DFT results

- conversion of surface-bound cyclo[CCH2CH2CHCHCH2CHCH] to cyclo[CCH2CH2CHCCH2CHCH] by O adatoms, with OH* as co-product, on Rh(100): rev-vdW-DF2 (remark: this method missed its lab check) activation barrier from reactants adsorbed at infinite separation 1.18 eV
- reaction Mo((CH3)3CN)2(N(CH3)2)2* + O* → Mo((CH3)3CN)2(CH3NCH2)(N(CH3)2)* + OH* on Mo(321) precovered with 7.8 O per nm², 1.67 nm² cell: RPBE//rev-vdW-DF2 (remark: the layer rearranges into a higher form than its reference, and a lower one may exist; it may split as it lands) activation barrier from reactants adsorbed at infinite separation 1.92 eV
- ZrF4* + H* → ZrF3* + HF* on the Si-terminated (021) surface of ZrSi2, indexed with axes c < a < b: RPBE//rev-vdW-DF2 (remark: the path's real top is probably higher; only an estimate, as no saddle converged) activation barrier from reactants adsorbed at infinite separation 1.60 eV
- the reaction Ir(CH2CHCHCH2)(Cp)* + O* → Ir(cyclo[CCHCHCHCH])(CH2CHCHCH2)* + OH* on Ir(111) precovered with 7.4 O per nm², 1.61 nm² cell: optB88-vdW//rev-vdW-DF2 (remark: the same calculation in rev-vdW-DF2 missed its lab check on clean surfaces' barriers) activation barrier from reactants adsorbed at infinite separation 0.74 eV